{"formula": "HfSi2", "sg": "Immm", "xc": "SevenNet-l3i5 (machine-learned potential)", "remark": "doubtful: it relaxed to a cell whose proportions differ from the given one's by over 8%", "lowest zone-centre optic mode frequency (negative when imaginary) [cm^-1]": 196.8}
{"formula": "Ce2Li3Ag", "sg": "R-3m", "xc": "MACE-MPA-0 (machine-learned potential)", "lowest zone-centre optic mode frequency (negative when imaginary) [cm^-1]": -35.75}